Formula, Space group, Case, Functional, Remark, Result
Bi_2 on single-layer MoTe2, -, "most stable cluster geometry obtained, surface reaction not included", PBEsol, the same calculation in r2SCAN+rVV10 missed its lab check, binding energy per atom against isolated adatoms (positive if bound) 1.24 eV; energy to detach one atom as an isolated adatom 2.48 eV; binding energy per atom against free atoms (positive if bound) 1.70 eV
unmodified cobalt (0001), -, "ordered monolayer of the alcohol C10H5F17O (R-OH → RO* + ½ H2, R = 1H,1H,2H,2H-perfluorodecyl), molecular coverage 3.81 nm⁻², 2 per periodic cell", optB88-vdW on rev-vdW-DF2 geometries, not checked against measurements, "reaction energy per molecule (from the uncoated surface and the gas, negative if favourable) -1.95 eV"
non-crystalline Zr2Al2O7, -, "reaction Al-O + H2 → Al-H + H-O of one molecule with one Al-O bond, in the product, for one typical 1.83 Å Al–O bond, with the attacked Al bonded to 5 O and the leaving O to 2 Al and 1 Zr at 105° and 152° to the bond", r²SCAN+rVV10, a learned potential made the glass; other bonds change too, distance from the attacked Al to the leaving O 2.90 Å; distance from the attacked Al to the molecule's attacking H 1.81 Å; distance from the molecule's attacking H to the transferred H 2.15 Å; distance from the leaving O to the transferred H 0.98 Å
Li substituting for Ta in amorphous Ta75Si25, -, arithmetic mean over sites, PBEsol on r²SCAN geometries, not checked against measurements; a learned potential made the glass; sites were chosen for an easy hop of the host's atom, binding energy to a neighbouring Ta vacancy (positive if they attract) 0.15 eV; barrier to hop into a neighbouring Ta vacancy 0.16 eV; activation energy of the vacancy hop relative to Ta's own (barrier difference less binding) -0.43 eV
AuAl2, Fm-3m, Co_Au center, r2SCAN, -, Bader charge of Co -4.39 e; magnetic moment of Co 0 μB; relaxation volume -8.7 Å³; shortest Co-Al distance 2.43 Å
a-In–Ga–Zn–O with cation ratio In:Ga:Zn = 1:3:2, -, "Zn atom (bonded to 4 O; 4.00 Å from the defect) at an O vacancy (charge +2; the missing O was bonded to 2 Ga and 1 Zn; nearest metals Ga at 1.9 Å, Zn at 2.6 Å, Ga at 2.6 Å, Ga at 3.3 Å and Zn at 3.4 Å)", LAK on r²SCAN geometries, such values missed their lab check; a learned potential made the glass, quadrupole coupling C_Q of ⁶⁷Zn 28.1 MHz
aqueous cleavage of the Si-O bond of Si(CH2CH2CF3)(OH)2-OSiH3 (a cluster model of a low-k film or a silane's monolayer) by HF, -, "3 extra explicit H2O, [etchant] = 1 M, associative pathway", ωB97M-V/SMD//B3LYP-D4, this method missed its lab check, gas-phase electronic part of the Gibbs energy barrier at 25 °C -0.1 kJ/mol; continuum solvation part of the Gibbs energy barrier at 25 °C -3.9 kJ/mol; zero-point part of the Gibbs energy barrier at 25 °C 10.0 kJ/mol; thermal enthalpy part of the Gibbs energy barrier at 25 °C -1.8 kJ/mol; entropic (-TΔS) part of the Gibbs energy barrier at 25 °C 57.7 kJ/mol
clean Ge(111)-2×2 with adatoms, -, "neutral N atom on Ge's site, 1.66 nm² cell", HSE06-D3(BJ)//r²SCAN+rVV10, r2SCAN+rVV10 missed its lab check; includes a rearrangement of the surface; may include the trapping of the dopant's carrier, segregation energy from the sixth atomic layer to an adatom's place (negative if favourable) -0.57 eV; segregation energy from the sixth atomic layer to the top atomic layer (a site that bears an adatom) (negative if favourable) -0.82 eV; segregation energy from the sixth atomic layer to the second atomic layer (negative if favourable) -1.47 eV
extra Mo atom in amorphous sp²-bonded BN, -, "in charge state +2, EF = (E_VBM + E_CBM)/2, averaged over the most favourable site per cell", r2SCAN, not checked against measurements; the glass is a bond-switching model; the glass settled further in some cells, solution energy (against bulk Mo) 3.16 eV; solution energy (against a free Mo atom) -2.45 eV
interstitial O near the interface of amorphous Al2O3 on amorphous InGaZn4O7, -, "0.7 Å into the amorphous Al2O3 from interface 1, bonded to 1 Al + 3 Zn at charge +1, bonded to 1 Al + 1 Ga + 1 Zn at charge -2", HSE06, one site in one model; a metastable level; not converged with the cell's size; this method missed its lab check; includes rebonding, vertical level above valence band of amorphous InGaZn4O7 (charge -1 to -2) 2.62 eV; relaxation energy after the vertical transition (charge -1 to -2) 1.49 eV; vertical level above valence band of amorphous InGaZn4O7 (charge -2 to -1) 0.23 eV; relaxation energy after the vertical transition (charge -2 to -1) 0.91 eV; mass-weighted displacement ΔQ between the charge states (-1/-2) 9.1 amu^½ Å
amorphous In-Ga mixed oxide with a molar In-to-Ga ratio of 1:5, -, "Ga atom (bonded to 4 O; to 5 O without the defect; 3.31 Å from the defect) at an O vacancy with two H 3.9 and 4.1 Å away (charge 0; as two H on metals; the missing O was bonded to 3 Ga; the metals nearest to the vacant site are Ga at 2.1 Å, Ga at 2.1 Å, Ga at 2.8 Å, Ga at 2.9 Å and Ga at 2.9 Å)", r2SCAN, such values missed their lab check; a learned potential made the glass; includes a lasting rearrangement of the glass, quadrupole coupling C_Q of ⁷¹Ga 19.4 MHz; field-gradient asymmetry η 0.51
amorphous Ga-Zn mixed oxide with a molar Ga-to-Zn ratio of 5:1, -, "O atom (bonded to 1 Ga and 2 Zn; 3.09 Å from the defect) at an O vacancy holding one H (charge -1; as H on metal; the missing O was bonded to 2 Ga and 1 Zn; nearest metals Ga at 1.4 Å, Ga at 1.8 Å, Zn at 2.8 Å, Ga at 3.2 Å and Ga at 3.3 Å)", HSE06 on r²SCAN geometries, such values missed their lab check; a learned potential made the glass; metals trap two of the electrons, quadrupole coupling C_Q of ¹⁷O 5.41 MHz
zincblende GaAs, F-43m, "Si_As-Ga_As, charge -1, Cs symmetry, local vibrational mode: the highest of 3", r2SCAN, the structure may be metastable in r2SCAN, "share of the mode's kinetic energy (on the defect's Si) 0.79; share of the mode's kinetic energy (on a Ga 2.38 Å from the defect's Si, the higher in share of 2 such) 0.10; share of the mode's kinetic energy (on a Ga 2.38 Å from the defect's Si, the lower in share of 2 such) 0.10; angle of the motion from a ⟨110⟩ direction (for the defect's Si) 0 degrees"
zincblende Si0.5Ge0.5, -, "Ta_Si center, an ordered alloy, charge 0, spin 1/2, about D2d symmetry, nucleus: Si with 4 Ge at 2.39 to 2.41 Å, 3.97 Å from the atom with the most spin, mean of 8 alike", HSE06, the isotropic part lacks core polarization, isotropic ²⁹Si hyperfine coupling a -31.9 MHz; axial ²⁹Si hyperfine coupling b (A∥ = a + 2b) -1.24 MHz
reaction Cu(P(CH3)3)(Cp)* → Cu(Cp)* + P(CH3)3* on Al/Cu-terminated θ-CuAl2(101), -, -, harmonic transition-state theory on r²SCAN+rVV10//rev-vdW-DF2, the same calculation in rev-vdW-DF2 missed its lab check on barriers; a bond is so stretched that an adsorbate may be little more than its pieces, log10 of the forward rate constant in s⁻¹ (200 °C) 6.0; log10 of the forward rate constant in s⁻¹ (300 °C) 7.2; log10 of the forward rate constant in s⁻¹ (400 °C) 8.0
"non-polar orthorhombic (Pbcn) HfO2 with La on 3.12% of the cation sites, Y on 3.12% of the cation sites and compensating vacancies on 1.56% of the O sites", -, "stress-free, one quasi-random Hf30LaYO63 cell", PBEsol, not checked against measurements, computed band gap (counting any defect levels) 3.6 eV
"Nd-substituted BaZrO3 perovskite (2 Nd replacing Ba, 1 Ba vacancy, 8-f.u. cell)", -, "lowest-energy configuration found, zero stress, space group Pmm2", r²SCAN+rVV10, not checked against measurements, effective coordination number of Ba 10.6; largest displacement of Ba from its ideal site 0.14 Å; mean bond length of Zr 2.098 Å; shortest bond of Zr 2.048 Å; effective coordination number of Zr 5.9; largest displacement of Zr from its ideal site 0.08 Å
reaction Ru(tmm)(CO)3* → Ru(tmm)(CO)2* + CO* on Al-terminated RuAl(100) precovered with 6.2 CH3 per nm², -, "1.61 nm² cell, tmm: trimethylenemethane", harmonic transition-state theory on RPBE//rev-vdW-DF2, "DFT didn't follow the whole path; may be too fast, as any rise to the separated fragments isn't counted", "log10 of the reaction probability per collision from the gas (300 °C, if the layer doesn't block it) -41.9"
IrO2, P42/mnm, Zn on O's site, PBEsol on r²SCAN geometries, not checked against measurements, solution energy (against bulk Zn and O2) 4.50 eV
amorphous In-Zn mixed oxide with a molar In-to-Zn ratio of 2:1, -, "O atom (bonded to 3 In; 2.65 Å from the defect) at interstitial H (charge -1; as a hydroxyl; nearest metals In at 2.6 Å, In at 2.8 Å, In at 2.8 Å, In at 2.8 Å and In at 3.2 Å)", r2SCAN, "not checked against measurements; a learned potential made the glass; it may ionize in a larger cell; metals trap two of the electrons, and in HSE06 such forms are almost never as stable as charge +1; includes a lasting rearrangement of the glass; without the cell's charged background, about 0.2 eV higher per unit of positive charge; with the core hole its sign may differ", initial-state O 1s binding-energy shift (relative to its element's mean in the defect-free film) -0.24 eV; initial-state O 1s binding-energy shift (relative to the same atom without the defect) -0.37 eV
"CH3OH(a) → CH2OH(a) + H(a) on Ru(10-15) precovered with 1.2 2,3-dimethylbutadiene/nm²", -, "1.69 nm² cell, dmbd: 2,3-dimethylbutadiene", optB88-vdW//rev-vdW-DF2, the same calculation in rev-vdW-DF2 missed its lab check on clean surfaces' barriers; the clean surface's cell may differ in width, "energy of the transition state less that on the clean surface, both relative to the gas 0.01 eV"
V2AlC, P6_3/mmc, "O trapped at a vacancy of V, O coordinated by 3 Al and 1 V, vacancy formation energy included, O referenced to O2 gas and removed V to elemental V", RPBE on rescaled r²SCAN geometries, not checked against measurements, solution energy (without zero-point energy) 0.44 eV; solution energy (with zero-point energy from r2SCAN) 0.49 eV
OH-terminated m-ZrO2(-111) (4.5 bridging OH nm⁻²), -, "Cl atom (bonded to Si, and to Zr of the surface; one of 2 alike) of intact adsorbed SiHCl3, θ = 0.75 nm⁻²", HSE06 ΔSCF on r²SCAN+rVV10 geometries, "not checked against measurements; at best metastable, as a reacted form is lower; a bond of the surface opens", core-level Cl 2p3/2 binding-energy shift (relative to Cl bonded to Si in gaseous SiHCl3) -3.33 eV
amorphous Ga-Zn oxide (Ga:Zn = 1:5), -, "Zn atom (with a share of the trapped electrons; neighbours O at 1.92 and 1.95 Å; nearest metal Zn at 2.48 Å; 1.55 Å from the defect) at an O vacancy (charge 0; the missing O was bonded to 4 Zn; nearest metals Zn at 1.5 Å, Zn at 1.5 Å, Zn at 1.9 Å, Zn at 2.4 Å and Zn at 3.4 Å)", HSE06 on r²SCAN geometries, such values missed their lab check; a learned potential made the glass, quadrupole coupling C_Q of ⁶⁷Zn 47.2 MHz; field-gradient asymmetry η 0.22
a-In–Ga–Zn–O with cation ratio In:Ga:Zn = 2:1:3, -, "Ga atom (bonded to 4 O at 1.82 to 1.89 Å) (the higher in coupling of 2 such), defect-free, melt-quenched sample 3", r²SCAN with semicore states, such values missed their lab check; a learned potential made the glass, quadrupole coupling C_Q of ⁷¹Ga -12.8 MHz
m-HfO2, -, "Ta_Hf-S_O, charge -1, spin 1, on the O site with 3 Hf at a mean 2.08 Å, about C1 symmetry, nucleus: Hf with 7 O at 2.06 to 2.25 Å, 3.32 Å from the atom with the most spin", DD-PBE0 on HSE06 geometries, -, net spin on the atom (in its Voronoi cell) 0.018 electrons
AlAs, F-43m, "Al vacancy at the Al core of the 30° Shockley partial, Burgers vector 1/6⟨112⟩, line along ⟨110⟩, glide plane (111), core structure: glide set, with its core atoms paired along the line, one defect per 16.1 Å of line", r2SCAN, "this method missed its lab check in Si; the core shifts or is rebuilt, so it depends on the defects' spacing", "binding energy to the dislocation (positive if they attract, charge 0) 2.76 eV"
polar Pca2_1 Hf0.5Zr0.5O2(001) slab between the Ta faces of two TaN(111) electrodes shorted together, -, "8 cation planes thick, ordered alloy, rock-salt TaN strained to fit the film, abrupt single-domain model, polarization counted from cubic fluorite, with 1/2 O added for each outermost cation at its top interface, at the bottom electrode", spin-polarized r²SCAN+rVV10 on geometries relaxed without spin, the same calculation in r2SCAN+rVV10 missed its lab check; an electrode reconstructed; includes any change in the interface's bonding, change in the electron barrier on polarization switching (pointing away from the electrode minus toward it) -0.76 eV
cubic In2O3, -, "Ru_In center, charge +1, spin 1, on the In site with 6 O at a mean 2.18 Å, about Ci symmetry, nucleus: In with 6 O at 2.12 to 2.30 Å, 3.34 Å from the atom with the most spin, mean of 2 alike", HSE06, the isotropic part lacks core polarization, isotropic ¹¹⁵In hyperfine coupling a 70.3 MHz; axial ¹¹⁵In hyperfine coupling b (A∥ = a + 2b) 3.16 MHz
hydrogen loss from adsorbed SiH3Cl (SiH3Cl* → SiH2Cl* + H*) on the Si-terminated C54-TiSi2(111) slab carrying 4.4 preadsorbed CH3CH(CH3)O/nm², -, in-plane cell area 1.36 nm², harmonic transition-state theory on r²SCAN+rVV10//rev-vdW-DF2, "the same calculation in rev-vdW-DF2 missed its lab check on clean surfaces' barriers; the surface itself rearranges; the layer rearranges into a lower form than its reference; an adsorbed state may be short-lived; the layer has a lower arrangement that the search missed; counts from the reactant's rearranged layer; the top may be too high, as its layer is in a higher form than the reactant's; the search may have missed a lower arrangement of the layer", log10 of the forward rate constant in s⁻¹ (200 °C) 6.8; log10 of the forward rate constant in s⁻¹ (300 °C) 7.4; log10 of the forward rate constant in s⁻¹ (400 °C) 7.9
amorphous Ga2O3 (a-Ga2O3), -, "O atom (bonded to 3 Ga; 3.62 Å from the defect) at interstitial H (charge -1; as a hydroxyl; nearest metals Ga at 2.4 Å, Ga at 2.4 Å, Ga at 2.9 Å, Ga at 3.3 Å and Ga at 3.4 Å)", LAK on r²SCAN geometries, such values missed their lab check; a learned potential made the glass; metals trap two of the electrons; includes a lasting rearrangement of the glass, quadrupole coupling C_Q of ¹⁷O 5.26 MHz
W(110) (clean surface), -, "surface W atom (bonded to 10 W, and to 2 C and O of the adsorbate; 0.1 Å above the adsorbate-free surface's top heavy atom) beside the adsorbed product of the step CCTBA → CO* + C11H10Co2O5* (CCTBA dissociates at its Co-C bond), θ = 0.88 nm⁻²", r²SCAN+rVV10, the product may have lower forms, shortest bond length W-W 2.71 Å; longest bond length W-W 3.29 Å; shortest bond length W-C (to the adsorbate) 2.20 Å; longest bond length W-C (to the adsorbate) 2.24 Å; bond length W-O (to the adsorbate) 2.31 Å